First-principles data

Q: What does r²SCAN+rVV10 give for Pt1 Ta1 Te3 (No. 12)?
A: The density is 9.66 g/cc, the energy above the lowest-energy combination of other phases is 79 meV/atom, the crystal binding energy relative to isolated atoms is 4.78 eV/atom and the N(EF) is 0.41 per eV per atom.

Task: estimate the r²SCAN+rVV10 result for Au3 Sb1 Se4 (No. 13).
Answer: formation enthalpy 0.02 eV/atom

Task: estimate the PBEsol result for Ca1 Ge3 Li1 (No. 164).
Answer: formation enthalpy -0.40 eV/atom

Q: What does diffusion Monte Carlo on cohesion (with LDA's fixed nodes, against r²SCAN) give for Br3 C1 Cs4 N1 (No. 39)?
A: The change in cohesive energy on going from DFT to diffusion QMC is 0.09 eV/atom.

Q: What does r²SCAN+rVV10 give for Ag3 Pt1 Sb1 Te4 (No. 194)?
A: The net spin moment is 0.00 μ_B/atom.

Task: estimate the r²SCAN+rVV10 result for O7 P1 Tm1 W1 (No. 14).
Answer: density 6.54 g/cc and energy above the lowest-energy combination of other phases 72 meV/atom

Q: What does r²SCAN with spin-orbit coupling, self-consistent give for Ga2 Mn3 Os3 (No. 115)?
A: The self-consistent r2SCAN magnetocrystalline anisotropy constant K is 1.50 MJ/m³ and the magnetocrystalline anisotropy energy per magnetic site in r2SCAN with self-consistent spin-orbit coupling is 0.338 meV.

Q: What does r²SCAN give for Ge1 Ir2 O7 (No. 15)?
A: The formation enthalpy is -1.06 eV/atom.